Computed values

Calculations on the (100) surface plane of nickel antimonide (Ni3Sb) (I4/mmm) (t_film = 7.3 Å) with r2SCAN yield a density of electronic states g(E) within roughly 0.2 eV on either side of the Fermi level of 1.275 states/eV per atom.
Calculations on the (11-20) surface plane of intermetallic YNi2CuGa4 (R-3m) (t_film = 8.1 Å) with HSE06 (remark: doubtful) yield a density of electronic states g(E) within roughly 0.2 eV on either side of the Fermi level of 0.291 states/eV per atom.
With HSE12, we obtain for the (10-10) surface plane of intermetallic RhCu5 (R32) (t_film = 7.6 Å) a density of electronic states g(E) within roughly 0.2 eV on either side of the Fermi level of 0.235 states/eV per atom.
Calculations on intermetallic CaPtCuGa2 (P4/nmm) with PBEsol yield a density of electronic states g(E) within roughly 0.2 eV on either side of the Fermi level of 0.412 states/eV per atom.
Calculations on intermetallic Y2IrNi (Amm2) with HSE06 yield a density of electronic states g(E) within roughly 0.2 eV on either side of the Fermi level of 0.500 states/eV per atom and a mean carrier speed at the Fermi energy of 4.659 10⁵ m/s.
Calculations on a (110) film of MgYPt2 (about 7 Å thick, with Al for the outermost Mg) with PBEsol yield a density of electronic states g(E) within roughly 0.2 eV on either side of the Fermi level of 0.343 states/eV per atom.
Calculations on a slab cut parallel to the (10-10) plane of intermetallic CoPt (about 9 Å thick, with palladium in place of the outermost platinum) with HSE03 yield a density of electronic states g(E) within roughly 0.2 eV on either side of the Fermi level of 0.415 states/eV per atom, a spin polarization P close to the Fermi level of -32.45 % and a maximum local spin moment of 2.252 μB.
Calculations on a slab cut parallel to the (001) plane of intermetallic MgYPd (ca. 13 Å thick, in the ordered crystal's own setting) with AM05 yield a density of electronic states g(E) within roughly 0.2 eV on either side of the Fermi level of 0.782 states/eV per atom.
Calculations on the (100) surface plane of intermetallic CrAu8Ag2 (P-1) (t_film = 9.8 Å) with HSE06 (remark: not the ground state) yield a density of electronic states g(E) within roughly 0.2 eV on either side of the Fermi level of 0.280 states/eV per atom, a spin polarization P close to the Fermi level of -3.68 % and a maximum local spin moment of 4.064 μB.
Calculations on the (10-10) surface plane of intermetallic Ti2CoGa3 (P6_3/mmc) (t_film = 8.7 Å) with PBEsol yield a density of electronic states g(E) within roughly 0.2 eV on either side of the Fermi level of 0.956 states/eV per atom, a spin polarization P close to the Fermi level of -4.90 % and a maximum local spin moment of 0.523 μB.
With HSE06, we obtain for the (111) surface plane of body-centered cubic Na (t_film = 9.6 Å) a density of electronic states g(E) within roughly 0.2 eV on either side of the Fermi level of 0.483 states/eV per atom.
Calculations on the (110) surface plane of ordered FeGe0.5Si0.5 (P4/mmm) (t_film = 9.9 Å) with r2SCAN yield a density of electronic states g(E) within roughly 0.2 eV on either side of the Fermi level of 0.469 states/eV per atom.